First-principles data

ordered NaSn₀.₅Ge₀.₅I₃ (space group R3, No. 146)
functional: DFT (r2SCAN)
remark: doubtful
conduction-band effective mass: 0.51 mₑ

LiPr₂S₃H (space group Immm, No. 71)
functional: DFT (PBEsol)
atomic volume: 17.5 Å3/atom

SnSi7 (space group Pmm2)
functional: DFT (r2SCAN)
calculated minimum direct energy gap: 0.578 eV

ZnTl₂SnP₄ (space group I-42m, No. 121)
functional: HSE12s
hole effective mass (harmonic mean over directions): 0.109 mₑ